Computed values

Cs<sub>2</sub>FeCl<sub>4</sub> in I4/mmm
functional: r2SCAN+U+rVV10
bulk over shear modulus: 3.07
longitudinal sound speed: 3.05 km/s
transverse sound speed: 1.45 km/s
mean sound speed: 1.63 km/s
Debye temperature: 155 K
minimum lattice thermal conductivity: 0.34 W/(m K)